* cubic perovskite BaMoO3 [Pm-3m], -3% uniaxial strain along [111]: LAK density of states within about 0.2 eV of the Fermi level 0.413 states/eV per atom, energy relative to the unstrained cell 9.413 meV/atom, uniaxial stress, positive in tension -7.249 GPa
* orthorhombic YZn2AlSi [Imm2, #44]: r²SCAN+rVV10 density of states within about 0.2 eV of the Fermi level 0.310 states/eV per atom
* trigonal Zr3SSeTe4 [P3m1, #156]: LDA (VWN) density of states within about 0.2 eV of the Fermi level 0.253 states/eV per atom
* Ta2GaC [R3m]: OFR2 density of states within about 0.2 eV of the Fermi level 0.342 states/eV per atom, mean Fermi velocity 5.507 10⁵ m/s
* TaNbCN [Imm2]: r²SCAN density of states within about 0.2 eV of the Fermi level 0.578 states/eV per atom, mean Fermi velocity 3.150 10⁵ m/s, Drude plasma energy (mean over directions) 4.211 eV, resistivity times mean free path, ρλ (mean over directions) 10.32 10⁻¹⁶ Ω m²
* cubic FeSi (iron monosilicide) [Pm-3m, #221], +2% biaxial strain in the (111) plane: N12-SX density of states within about 0.2 eV of the Fermi level 0.034 states/eV per atom, energy relative to the unstrained cell 10.60 meV/atom, mean in-plane stress, positive in tension 8.519 GPa
* tetragonal Ti2ZnNi3Al2 [P-4m2, #115]: r²SCAN-L density of states within about 0.2 eV of the Fermi level 0.565 states/eV per atom
* trigonal In4NSb3 [P3m1, #156]: HSE density of states within about 0.2 eV of the Fermi level 0.122 states/eV per atom
* cubic IrRhCdGa [F-43m, #216]: LDA+SOC density of states within about 0.2 eV of the Fermi level 0.311 states/eV per atom, mean Fermi velocity 7.001 10⁵ m/s
* tetragonal LaCoAl5 [P4/mmm, #123]: AM05 density of states within about 0.2 eV of the Fermi level 0.278 states/eV per atom
* monoclinic NiAl7 [C2/m, #12]: AM05 density of states within about 0.2 eV of the Fermi level 0.379 states/eV per atom
* hexagonal Mg2Si (magnesium silicide) [P-62m, #189]: GGA-PBEsol density of states within about 0.2 eV of the Fermi level 0.244 states/eV per atom, shear modulus (Hill average) 36.81 GPa, Young's modulus (Hill average) 91.79 GPa, elastic constant C11 117.1 GPa, elastic constant C12 29.83 GPa, elastic constant C13 36.91 GPa; vs experimental value: Mg2Si (Fm-3m): shear modulus = 47.6 GPa (Voigt average from measured stiffnesses); Mg2Si (antifluorite, Fm-3m): Young's modulus = 120 GPa
* tetragonal La5LuIn2N2 [I4/mmm, #139]: GGA-PBEsol density of states within about 0.2 eV of the Fermi level 0.539 states/eV per atom, shear modulus (Hill average) 46.95 GPa, Young's modulus (Hill average) 116.6 GPa, elastic constant C11 126.0 GPa, elastic constant C12 53.65 GPa, elastic constant C13 44.04 GPa
* tetragonal HfTiZrSn [P4mm, #99], on the lattice of HfTiNbSn: r²SCAN density of states within about 0.2 eV of the Fermi level 1.183 states/eV per atom, mean Fermi velocity 2.719 10⁵ m/s, Drude plasma energy (mean over directions) 3.922 eV, Drude plasma energy (in the basal plane) 4.402 eV, Drude plasma energy (along c) 2.719 eV, resistivity times mean free path, ρλ (mean over directions) 11.09 10⁻¹⁶ Ω m²
* NbRuSi [P-6m2], +1% biaxial strain in the (10-10) plane: BLYP density of states within about 0.2 eV of the Fermi level 0.599 states/eV per atom, mean Fermi velocity 4.772 10⁵ m/s, energy relative to the unstrained cell 2.798 meV/atom, mean in-plane stress, positive in tension 2.830 GPa
* SrAgSi3 [I4mm], +1.2% biaxial strain in the (110) plane: r²SCAN density of states within about 0.2 eV of the Fermi level 0.217 states/eV per atom, energy relative to the unstrained cell 1.989 meV/atom, mean in-plane stress, positive in tension 1.377 GPa
* Z phase (TaCrN): DFT-LDA density of states within about 0.2 eV of the Fermi level 0.346 states/eV per atom
* hexagonal Ru3Zn [P-6m2, #187]: GGA-PBEsol density of states within about 0.2 eV of the Fermi level 0.576 states/eV per atom, mean Fermi velocity 5.052 10⁵ m/s, shear modulus (Hill average) 146.5 GPa, Young's modulus (Hill average) 370.5 GPa, elastic constant C11 514.0 GPa, elastic constant C12 157.4 GPa
* tetragonal ReNi8 [I4/mmm, #139]: GGA-PBEsol density of states within about 0.2 eV of the Fermi level 1.234 states/eV per atom, shear modulus (Hill average) 109.6 GPa, Young's modulus (Hill average) 287.2 GPa, elastic constant C11 431.3 GPa, elastic constant C12 117.4 GPa, elastic constant C13 207.1 GPa
* trigonal Zr3S3Se2Te [P3m1, #156], -0.8% biaxial strain in the (0001) plane: HSE06+D3(BJ) density of states within about 0.2 eV of the Fermi level 0.145 states/eV per atom, energy relative to the unstrained cell 1.296 meV/atom, mean in-plane stress, positive in tension -0.979 GPa
* tetragonal ScInBiO2 [I4mm, #107], +2.4% biaxial strain in the (001) plane: vdW-DF density of states within about 0.2 eV of the Fermi level 0.241 states/eV per atom
* rhombohedral RuIr4 [R-3m, #166]: BLYP density of states within about 0.2 eV of the Fermi level 0.926 states/eV per atom
* orthorhombic ZrPtGeSi [Pmn21, #31]: AM05 density of states within about 0.2 eV of the Fermi level 0.258 states/eV per atom
* orthorhombic Ta3Nb3Pt2 [Pmm2, #25]: DFT-LDA density of states within about 0.2 eV of the Fermi level 1.176 states/eV per atom